Simulation summary

r²SCAN+rVV10 predicts that one Ar atom in a-Zr$_2$Al$_2$O$_7$ (at one cell's bottleneck, in a ring of 2 Al, 3 Zr and 5 O atoms, centred 1.29 Å from the nearest atom of the undisturbed glass, closest contact Ar to O 2.43 Å) (remark: a learned potential made the glass; bonds of the glass change; a lower path may be missing) has a length of the hop over the barrier of 5.2 Å, a largest net move of an atom of the glass in the hop over the barrier of 1.2 Å, a barrier of that single hop from its shallower side (at coarser settings) of 2.45 eV and a barrier of that single hop from its deeper side (at coarser settings) of 2.78 eV. r²SCAN+rVV10 predicts that one triplet O2 molecule in a-TiO$_2$ (at one cell's bottleneck, in a ring of 5 Ti and 5 O atoms, centred 1.63 Å from the nearest atom of the undisturbed glass, closest contact O to O 2.26 Å) (remark: a learned potential made the glass; bonds of the glass change; the search can miss sites where the gas takes an electron or reacts) has a length of the hop over the barrier of 5.2 Å, a largest net move of an atom of the glass in the hop over the barrier of 0.6 Å, a barrier of that single hop from its shallower side (at coarser settings) of 1.26 eV and a barrier of that single hop from its deeper side (at coarser settings) of 2.26 eV.